Calculated properties

At the PET-MAD-S 1.6 (machine-learned potential) level, Hg2PbSSe2 (P3m1) shows a volume of 31.6 Å³ per atom.